Computed values

1. CaAlO₄B [Pccn]: DFT-r2SCAN ε∞ 2.55, wavenumber of the lowest optical phonon at the Γ point 46 cm^-1, highest phonon frequency at Γ with the non-analytical term correction 1403 cm^-1
2. lanthanum dititanate (La₂Ti₂O₇) [P2₁]: DFT-r2SCAN ε∞ 5.17, wavenumber of the lowest optical phonon at the Γ point 37 cm^-1, highest phonon frequency at Γ with the non-analytical term correction 823 cm^-1, average frequency of the IR-active modes 81 cm^-1
3. Cu3In2AlO6 [C2/m]: DFT-r2SCAN ε∞ 5.06, wavenumber of the lowest optical phonon at the Γ point 59 cm^-1, highest phonon frequency at Γ with the non-analytical term correction 747 cm^-1, average frequency of the IR-active modes 375 cm^-1
4. Ba4Mg2B3C9O15N9 [R3]: DFT-HSE06 ε∞ 3.07